DFT results

K2PtS2 (Immm), temperature: 300
functional: r2SCAN+rVV10
lattice thermal conductivity along the c axis at 300 K (BTE, r2SCAN): 2.19 W/mK

columbite magnesium metaniobate
functional: r2SCAN meta-GGA
density: 4.97 g/cm³
E_compound − E_competing phases: -57 meV/atom
cohesive energy per atom: 6.51 eV per atom
experiment: density 4.99 g/cm³ (magnocolumbite)

ReAlSi (P4/nmm)
functional: r2SCAN meta-GGA
calculated band-gap energy: 0.57 eV

NbFeB (P-62m)
functional: r2SCAN meta-GGA
bulk modulus B: 238 GPa

Cd2Ge2AsP3 (C2)
functional: r2SCAN+rVV10
total magnetic moment per atom: 0.00 μB per atom

cadmium zinc oxide (Cd₂ZnO₃) (Imm2)
functional: HSE06 hybrid DFT
remark: or more
minimum same-k energy spacing from the lowest conduction band to the next near the conduction band minimum in HSE06: 3 eV
HSE06 minimum same-k energy spacing from the lowest conduction band to the next near the conduction band minimum (up to 5 eV): 5.00 eV

Y₃AsSe₂ (Immm), (001) surface
functional: r2SCAN meta-GGA
electron work function: 2.55 eV

BaZn2O3 (Immm)
functional: r2SCAN meta-GGA
calculated smallest direct gap: 2.57 eV

double perovskite NiMnSc₂O₆
functional: r2SCAN+U
remark: without scattering by spins
κL along a at 300 K (BTE, r2SCAN+U): 5.18 W/mK
r2SCAN+U phonon thermal conductivity in the b direction at 300 K from the Boltzmann transport equation: 5.29 W/mK
phonon thermal conductivity in the c direction at 300 K from the BTE with r2SCAN+U force constants: 4.78 W/mK
maximum directional κL at 300 K from the r2SCAN+U phonon Boltzmann transport equation: 5.29 W/mK
κl,avg (300 K, isotopically pure, BTE, r²SCAN+U): 5.01 W/mK

TaBr4Cl (P-1)
functional: HSE06 hybrid DFT
calculated smallest direct gap: 3.30 eV
calculated band gap with SOC: 3.18 eV
density: 3.72 g/cm³
E_compound − E_competing phases: 2 meV/atom

Mn₃Si₂Se₆ (P3̄1c)
functional: r2SCAN meta-GGA
largest atomic magnetic moment: 4.44 μB
magnetization: 0.24 T
energy by which FM order is favored over the best competing order: -50 meV per magnetic atom

lanthanum lead carbide (La₃PbC) (Pm3̄m)
functional: r2SCAN meta-GGA
heat of formation: -0.58 eV per atom